Computed values

r2SCAN molecular dynamics gives the recoil ejection of OH from the surface of rearranged form of amorphous Al2O3 with OH (kick along the outward normal to the group OH as a whole, which has 1 O-Al bond to the surface and whose O lies 0.41 Å below the highest atom, 1.11 nm² cell at 0 K, one trajectory after a recoil of 7.591 eV) (remark: a learned potential made the glass) a max. OH restoring force of 3.81 eV/Å, an increase in OH height at maximum force F_max of 0.80 Å, an OH desorption angle, measured from the normal as it comes clear of 32 °, an in-plane translational energy of OH on leaving the surface of 0.22 eV, a rovibrational kinetic energy of OH as it clears the surface of 0.01 eV and a slab kinetic energy at the moment of OH escape of 0.40 eV.